Ca2Ag2Te2ICl (C2/m, #12) was studied in r2SCAN+D3(BJ), where its average distance from I to its 3 nearest neighbors equals 3.161 Å and its average distance from Cl to its 3 nearest neighbors equals 2.789 Å.